Computed values

PBEsol run on CdCoOS, (100) thin film, about 11 Å thick (on the ordered crystal's own axes), with Zn for the outermost Cd finished: average nearest-neighbor distance = 2.151 angstrom, thickness between the outermost atoms = 9.925 angstrom, distance from a substituent to the closest unsubstituted atom of the slab = 2.233 angstrom
r2SCAN run on WTiSiGe3(100) surface (C2, monoclinic), 8.4 Å film finished: average nearest-neighbor distance = 2.565 angstrom, vertical distance between the film's topmost and bottommost nuclei = 7.291 angstrom, shortest interatomic contact = 2.521 angstrom
HSE06 run on Ag2GeTe3 (Cmc21), (010) surface, 3.8 Å film finished: average nearest-neighbor distance = 2.583 angstrom, vertical distance between the film's topmost and bottommost nuclei = 2.088 angstrom, shortest interatomic contact = 2.494 angstrom
r2SCAN run on HfNb3CN2(010) surface (Imm2, orthorhombic), 11.1 Å film finished: average nearest-neighbor distance = 2.141 angstrom, vertical distance between the film's topmost and bottommost nuclei = 9.200 angstrom, shortest interatomic contact = 2.068 angstrom
r2SCAN run on BaNiGa3(100) surface (I4mm, tetragonal), 8.8 Å film finished: average nearest-neighbor distance = 2.611 angstrom, vertical distance between the film's topmost and bottommost nuclei = 7.074 angstrom, shortest interatomic contact = 2.381 angstrom
HSE06 run on Ba2MgAs2(100) surface (Cmc21, orthorhombic), 4.5 Å film finished: average nearest-neighbor distance = 2.798 angstrom, vertical distance between the film's topmost and bottommost nuclei = 6.607 angstrom, shortest interatomic contact = 2.573 angstrom
HSE06 run on YWN3(010) surface (Ama2, orthorhombic), 7.2 Å film finished: average nearest-neighbor distance = 1.948 angstrom, vertical distance between the film's topmost and bottommost nuclei = 5.560 angstrom, shortest interatomic contact = 1.799 angstrom
r2SCAN run on BaIr2Sn2(010) surface (Fddd, orthorhombic), 11.5 Å film finished: average nearest-neighbor distance = 2.750 angstrom, vertical distance between the film's topmost and bottommost nuclei = 10.18 angstrom, shortest interatomic contact = 2.559 angstrom
PBEsol run on Ti3Ir2NiIn2Al, (010) film, about 13 Å thick (on the ordered crystal's own axes), with Pb for the outermost In finished: average nearest-neighbor distance = 2.547 angstrom, thickness between the outermost atoms = 10.88 angstrom, distance from a substituent to the closest unsubstituted atom of the slab = 2.819 angstrom
PBEsol run on Ca2In(010) surface (Pnma, orthorhombic), 8.0 Å film finished: average nearest-neighbor distance = 3.193 angstrom, vertical distance between the film's topmost and bottommost nuclei = 5.621 angstrom, shortest interatomic contact = 3.121 angstrom
r2SCAN run on Sr2Bi2O2Se3(010) surface (C2/m, monoclinic), 6.1 Å film finished: average nearest-neighbor distance = 2.410 angstrom, vertical distance between the film's topmost and bottommost nuclei = 4.637 angstrom, shortest interatomic contact = 2.032 angstrom
r2SCAN run on FePd6Zn5 (C2/m), (100) surface, 13.0 Å film finished: average nearest-neighbor distance = 2.599 angstrom, vertical distance between the film's topmost and bottommost nuclei = 11.09 angstrom, shortest interatomic contact = 2.550 angstrom